Simulation summary

interstitial N in a stack of amorphous Al2O3 between TaN(001) electrodes with 4.8 more O per nm², in the electrode's outer plane at interface 1, 8.0×10¹³ per cm² / DFT-HSE06 (remark: one site in one model) / Bader charge of the N atom -1.50 e
hydroxylated α-Al2O3(0001) with 15.3 bridging OH/nm², reaction O-H* + O-AlCl2* → (O)2AlCl* + HCl (later ligand exchange; following O-H* + AlCl3 → O-AlCl2* + HCl; the grafted Al is bonded to one O and two OH of the surface), surface cell area 1.37 nm² / HSE06-D3(BJ)//r2SCAN+rVV10 (remark: not checked against measurements) / reaction energy (to the separated products) 0.89 eV / reaction energy (to the separated products, at the best site found) 0.80 eV / reaction energy (to the adsorbed products, before desorption) 0.42 eV / desorption energy of the gaseous product 0.46 eV
clean Mo(110) surface, tricarbonyl(trimethylenemethane)ruthenium adsorbed, surface cell area 1.12 nm², p = 10 Pa / transition-state theory on optB88-vdW//r2SCAN+rVV10 (remark: not checked against measurements; the adsorbed molecule has a nearly broken bond) / log10 of the equilibrium fractional coverage by the intact molecule, ignoring reactions (250 °C) 0.0
a-SiO2 with a surface OH coverage of 4.1 per nm², RuO4 adsorbed on a full inhibitor layer of 1,3-dimethylimidazol-2-ylidene (bound by IMe + H* → C5H9N2*; 0.7 per nm²), 1.45 nm² surface unit cell / r2SCAN+rVV10 (remark: one patch of a glass that a learned potential made; the slab has a lower form) / shortest distance from the molecule's O to the surface's H 1.84 Å / height of the precursor's Ru above the undisturbed layer's top heavy atom 0.8 Å / net Bader charge of the adsorbed molecule -0.09 e
CuAu-ordered GaAlAs2 [No. 115], lead atom occupying an aluminum lattice site, atomically ordered alloy / DFT-HSE06 / distance from the Pb atom to its nearest neighbour, As (charge +1) 2.64 Å / displacement of the Pb atom from the lattice site (charge +1) 0.02 Å / distance from the Pb atom to its nearest neighbour, As (charge -1) 2.79 Å / displacement of the Pb atom from the lattice site (charge -1) 0.51 Å
an isolated pair of neutral H and As atoms, lowest electronic state found, relative to the separate atoms / scalar-relativistic r2SCAN (remark: not checked against measurements) / interaction energy (1.2 Å apart) -1.408 eV / interaction energy (1.3 Å apart) -2.342 eV
InGaZnO4 [P2/m], Ag on Ga's site, Ga and Zn ordered in rows, charge +1, spin 1/2, about Cs symmetry, nucleus: In with 6 O at 2.13 to 2.23 Å, 4.86 Å from the atom with the most spin, mean of 2 alike / DD-PBE0 on HSE06 geometries (remark: the isotropic part lacks core polarization) / isotropic ¹¹⁵In hyperfine coupling a -3.50 MHz / axial ¹¹⁵In hyperfine coupling b (A∥ = a + 2b) 0.29 MHz
clean Si(001)-(2×1) under +1.5% biaxial strain, reaction C (adatom) + Si (top layer) → C (top layer) + Si (adatom) (an adatom's exchange into the top layer), surface cell area 2.44 nm² / rev-vdW-DF2//r2SCAN+rVV10 (remark: not checked against measurements; a bare dimer is flat rather than buckled in some state; on this stretched face a flat dimer may be lower) / activation barrier (from the start of the path) 0.82 eV / reverse barrier 1.31 eV / overall barrier (largest rise from any state to a later one) 0.83 eV
the reaction Mo(N(CH3)2)4* → Mo(CH3NCH2)(N(CH3)2)3* + H* on Si-terminated tetragonal MoSi2(112) precovered with 15.7 Si per nm², 1.65 nm² cell / harmonic transition-state theory on rev-vdW-DF2 (remark: this method missed its lab check on clean surfaces' barriers; the surface itself rearranges; the layer rearranges into a lower form than its reference; an adsorbed state may be short-lived; the barrier may be too high, as the path starts above the reactants' lowest state; the search may have missed a lower arrangement of the layer; the layer is metastable; may be too fast, as any rise to the separated fragments isn't counted) / log10 of the forward rate constant in s⁻¹ (200 °C) 0.4 / log10 of the forward rate constant in s⁻¹ (300 °C) 2.6 / log10 of the forward rate constant in s⁻¹ (400 °C) 4.1
gaseous SiCl(NMe2)2⁻, singlet, anion of: chlorobis(dimethylamido)silicon / ωB97X-D3(BJ) / Hirshfeld charge on the Si atom 0.01 e / Hirshfeld charge on the Cl atom -0.36 e / least positive Hirshfeld charge on one dimethylamido ligand -0.34 e / most positive Hirshfeld charge on one dimethylamido ligand -0.31 e
aqueous conversion of [Te(OH)3(H2O)2]⁺ (distorted square pyramidal, singlet) to [Te(OH)3(H2O)]⁺ (seesaw, singlet), H₂O(l) used to balance the equation / r2SCAN-D4/SMD//B3LYP-D4 with no outer waters (remark: not checked against measurements) / standard Gibbs energy change at 25 °C 0.6 kJ/mol
antipolar orthorhombic (Pbca) Hf0.5Zr0.5O2 with Si on 12.5% of the cation sites, stress-free, one quasi-random Hf14Zr14Si4O64 cell / DFT-PBEsol (remark: not checked against measurements) / shortest edge of the pseudocubic cell 5.004 Å / middle edge of the pseudocubic cell 5.050 Å / longest edge of the pseudocubic cell 5.194 Å
freestanding (101)-oriented tetragonal ZrO2 (P42/nmc) thin film with a thickness of 6 cation layers, orientation given for a 3.6 × 3.6 × 5.2 Å bulk cell, uncapped, aluminum doping in the second cation plane, 2 Al in place of Zr with 1 oxygen vacancy per 45 Å² cell / LDA on r2SCAN+rVV10 geometries (remark: the same calculation in r2SCAN+rVV10 missed its lab check; the doped film is only metastable with the dopants in the middle) / segregation energy from the film's middle (negative if favorable) -0.468 eV per Al
aniline adsorbed on β-Si3N4(0001) with 6.0 F and 6.0 NH per nm², molecular adsorbate, areal density 0.67 nm⁻² / r2SCAN+rVV10 / net Bader charge on the adsorbate 0.07 e / vacuum level shift on adsorption -0.24 eV
P_S in free-standing monolayer 1T-PtS2 / DFT-HSE06 (remark: such values missed their lab check) / transition level above valence band (+1/0) 0.26 eV / transition level below conduction band (+1/0) 2.43 eV / transition level relative to the vacuum level (+1/0) -6.76 eV / transition level above valence band (0/-1) 1.50 eV / transition level below conduction band (0/-1) 1.19 eV / transition level relative to the vacuum level (0/-1) -5.52 eV
Ni3InN [No. 221] / r2SCAN + Boltzmann transport with electron-phonon scattering (remark: this method missed its lab check on Hall coefficients for a constant mean free path) / ordinary weak-field Hall coefficient at 295 K (negative if electron-like) 9.03 ×10⁻¹⁰ m³/C / phonon-limited Hall mobility at 295 K 36 cm²/(V s)
ruthenium [No. 194], Se substituting for Ru at the I1 intrinsic stacking fault on (0001) / DFT-r2SCAN / Bader charge of Se (on the site nearest the fault plane) -0.37 e / distance from Se to its nearest atom (on the site nearest the fault plane) 2.69 Å / Bader charge of Se (far from the fault) -0.34 e / distance from Se to its nearest atom (far from the fault) 2.651 Å / relaxation volume (far from the fault) 2.6 Å³
[In(C2H5O7P2)(OH)(H2O)3]- in aqueous media, octahedral, singlet, ligand bound by 2 phosphoryl O, protonated at alcohol O and phosphoryl O; ligand, in any protonation state: 1-hydroxyethane-1,1-diphosphonate / B3LYP-D4/C-PCM with no outer waters / highest harmonic wavenumber 3812 cm-1
silicon, hydrogen in an interstitial position complexed with a substitutional gold atom, charge state 0, Cs symmetry / RPBE at r2SCAN's lattice (remark: the ground state's spin is unsure) / bond length H-Si (at the defect, 64-site cell, one k-point) 1.695 Å
gaseous ZnCl(NMe2), name: chloro(dimethylamido)zinc / ωB97X-D3(BJ) / Zn-Cl distance 2.093 Å / Zn-N distance 1.798 Å / Cl-Zn-N angle 180 degrees
monoclinic HfO2 [P21/c], interstitial Ni / G0W0@r2SCAN + r2SCAN relaxation energies (remark: a lower state may be missing; less sure for a partly filled d or f shell; the host's gap may be too narrow; not converged with the cell's size; not checked against measurements) / transition level above valence band (+3/+2) 0.57 eV / transition level above valence band (+2/+1) 2.82 eV / transition level above valence band (+1/0) 4.24 eV
gas-phase reaction [MgF2]2 → 2 MgF2 / r2SCAN-D4//PBE0-D3(BJ) (remark: not checked against measurements) / dissociation enthalpy at 298 K 255.0 kJ/mol
removal of one hydrogen atom from an isolated H3PO4 molecule to leave HOPO2OH, parent molecule: phosphoric acid / ωB97M-V//ωB97X-D3(BJ) (remark: not checked against measurements) / bond dissociation energy at 0 K 4.83 eV
Pca2₁ ZrO2 with 25% Ti on the cation sites, zero external stress, random alloy modelled by one Zr24Ti8O64 SQS / DFT (LDA) (remark: not checked against measurements) / mean optical permittivity 6.07
displacement of 2 H2O from [Co(H2O)6]²⁺(aq) by C6H5O3⁻(aq) to form [Co(C6H5O3)(H2O)4]⁺(aq), ligand, in any protonation state: maltolate / PBE0-D3(BJ)/SMD//B3LYP-D4 with 12 explicit outer waters (remark: the same calculation in ωB97M-V/SMD missed its lab check; the method's mean absolute error on like measurements is 2.2 log units) / log10 of the binding constant at 25 °C 9.9
an O vacancy in amorphous In2O3, mean over 13 sites with 4 In around the O site, Fermi level at the conduction band minimum, against ½O2 / DFT-HSE06 (remark: a learned potential made the glass; not checked against measurements; some of its traps are shallow in r2SCAN, and may ionise in a larger cell) / formation energy (charge 0) 3.30 eV
the gas-phase reaction Pt(MeCp)Me3 + H2O → Pt(MeCp)Me2(OH) + CH4 / transition-state theory on CCSD(T)//PBE0-D3(BJ) (remark: not checked against measurements; the barrier from the reactants' complex may be much higher) / log10 of the rate per molecule in s⁻¹ under 100 Pa of the co-reactant (200 °C) -18.4 / log10 of the rate per molecule in s⁻¹ under 100 Pa of the co-reactant (300 °C) -14.8 / log10 of the rate per molecule in s⁻¹ under 100 Pa of the co-reactant (400 °C) -12.2
gaseous SnH2(iPr), name: dihydrido(isopropyl)tin / ωB97X-D3(BJ) / Hirshfeld charge on the Sn atom 0.26 e / Hirshfeld charge on each lone H on the central Sn -0.10 e / Hirshfeld charge on the isopropyl ligand -0.06 e / Hirshfeld spin population on the Sn atom 0.77 / Hirshfeld spin population on each lone H on the central Sn 0.05 / Hirshfeld spin population on the isopropyl ligand 0.12
zinc-blende GaP [F-43m], interstitial Al, with the pure elements as reservoirs / r2SCAN with HSE06 band edges (remark: a lower state may be missing; the guest may have taken a host atom's site; not checked against measurements) / formation energy with Fermi level in mid gap 3.02 eV / most stable charge with Fermi level in mid gap 1 e
an isolated pair of neutral N and I atoms, lowest electronic state found, spin-unrestricted / scalar-relativistic r2SCAN / net number of unpaired spins (1.1 Å apart) 2 / net number of unpaired spins (1.2 Å apart) 2 / net number of unpaired spins (1.3 Å apart) 2 / net number of unpaired spins (1.4 Å apart) 2 / net number of unpaired spins (1.5 Å apart) 2 / net number of unpaired spins (1.6 Å apart) 2
hcp cobalt, magnesium–vacancy pair, at the lowest point of the migration energy curve / RPBE (remark: a rival form or path lies close; this method missed its lab check) / relaxation volume 2.4 Å³
Si-O bond breaking by HF2⁻(aq) in SiO2 modeled as a Si(OH)3-OSi(OH)3 cluster, plus 6 explicit H2O, etchant conc. 1 M, proceeding associatively / PBE0-D3(BJ)/SMD//B3LYP-D4 (remark: this method missed its lab check; the change with temperature is unreliable) / log10 of the Eyring rate per bond in s⁻¹ (80 °C, 1 mol/L of etchant) 4.9